Simulation summary

HfO2 in Pca21, orthorhombic, point defect C_O, charge -1, spin 1/2, on the O site with 4 Hf at a mean 2.18 Å, about C1 symmetry, nucleus: O with 4 Hf at 2.12 to 2.26 Å, 2.53 Å from the atom with the most spin
functional: DFT-HSE06
remark: the electron may be partly the host's own
p-orbital spin population in the atom's PAW sphere: 0.050 electrons

alpha-quartz SiO2, N_O–N_O, charge +1, spin 1/2, about C1 symmetry, nucleus: N with 1 N at 1.38 Å and 2 Si at 1.81 to 1.87 Å, part of the defect and with the most spin
functional: DFT-HSE06
p-orbital spin population in the atom's PAW sphere: 0.305 electrons

beta-Si3N4 in P63/m, B on Si's site next to a vacancy of N, charge -1, spin 1/2, on the N site with 3 Si at a mean 1.73 Å, about Cs symmetry, nucleus: N with 3 Si at 1.71 to 1.78 Å, 1.78 Å from the atom with the most spin
functional: DFT-HSE06
remark: this charge is never the stable one
p-orbital spin population in the atom's PAW sphere: 0.012 electrons

θ-Al2O3 in C2/m, monoclinic, point defect V_Al, charge 0, spin 3/2, on the Al site with 4 O at a mean 1.77 Å, about C2 symmetry, nucleus: O with 3 Al at 1.75 to 1.85 Å, 2.7 Å from the atom with the most spin, mean of 2 alike
functional: DFT-HSE06
remark: the ground state is unsure
p-orbital spin population in the atom's PAW sphere: 0.018 electrons